Computed values

1. Li2Zr3N4 (P63/mmc): DFT-r2SCAN calculated band gap 0.00 eV
2. ScTa3O6 (P6322): DFT-HSE06 calculated band gap 2.05 eV
3. In3Ir5S12 (Cc): DFT-HSE06 calculated band gap 1.42 eV
4. Sc2Si3O9 (P-1): an optimally tuned hybrid calculated band gap 8.05 eV